compound	case	method	remark	result
H-terminated Si(111)	reaction Si3H8(g) + H* → SiH3* + Si2H6(g) (exchange with a surface group; the molecule's Si atom gives one of its own H atoms to the leaving group, and takes the surface's) at a surface Si atom, in-plane supercell area 1.15 nm²	transition-state theory on r2SCAN+rVV10	not checked against measurements; a higher saddle may lie on the way	lg(r/s⁻¹) per free surface site, gas → TS, 1 Torr, 400 °C -10.3; lg(r/s⁻¹) per free surface site, gas → TS, 1 Torr, 600 °C -7.5; lg(r/s⁻¹) per free surface site, gas → TS, 1 Torr, 800 °C -5.7; lg(r/s⁻¹) per free surface site, gas → TS, 1 Torr, 1000 °C -4.5; log₁₀ of the first-order rate constant for reaction from the adsorbed state, in s⁻¹, at 400 °C -0.9; log₁₀ of the first-order rate constant for reaction from the adsorbed state, in s⁻¹, at 600 °C 2.1
α-cristobalite SiO2(101) with 4.9 single silanols per nm²	reaction O-Mo(NMe2)3* + H2O → O-Mo(NMe2)2(OH)* + HNMe2 (co-reactant's ligand exchange; following O-H* + Mo(NMe2)4 → O-Mo(NMe2)3* + HNMe2; the grafted Mo is bonded to one O of the surface), 1.63 nm² cell	transition-state theory on r2SCAN+rVV10	this method missed its lab check on barriers; a lower path may exist; the products lie above the transition state	lg(r/s⁻¹) per free surface site, gas → TS, 1 Torr, 300 °C 4.7; lg(r/s⁻¹) per free surface site, gas → TS, 1 Torr, 400 °C 4.2; log₁₀ of the first-order rate constant for reaction from the adsorbed state, in s⁻¹, at 100 °C 9.6; log₁₀ of the first-order rate constant for reaction from the adsorbed state, in s⁻¹, at 200 °C 10.1; log₁₀ of the first-order rate constant for reaction from the adsorbed state, in s⁻¹, at 300 °C 10.3; log₁₀ of the first-order rate constant for reaction from the adsorbed state, in s⁻¹, at 400 °C 10.5